monoclinic ScIn2AlN4 (space group #10)
functional: DFT-PBEsol
hole mass (harmonic mean over directions): 0.449 m_e
shear modulus (Hill average): 117.7 GPa
Young's modulus (Hill average): 295.9 GPa
Poisson's ratio (Hill average): 0.257
longitudinal speed of sound in a polycrystal: 7.373 km/s

tetragonal LiBTiO4 (space group #82)
functional: DFT-PBEsol
bulk modulus: 70 GPa